Computed values

SrTiO3 (amorphous), reaction Sr-O + H2 → Sr-H + H-O of one molecule with one Sr-O bond, at one 2.55 Å bond picked for a low transition state, with the attacked Sr bonded to 8 O, and the leaving O to 2 Ti and 2 Sr at angles of 99°, 118° and 155° to the bond, in the product
functional: r2SCAN+rVV10
remark: a learned potential made the glass; other bonds change too; reducing the cations instead may be far more favourable; the attacked bond doesn't fully break
net Bader charge of the strontium atom under attack: 1.62 e
atoms-in-molecules (AIM) net charge of the leaving oxygen: -1.37 e
Bader charge of the molecule's attacking hydrogen: -0.65 e
atoms-in-molecules (AIM) net charge of the transferred hydrogen: 0.63 e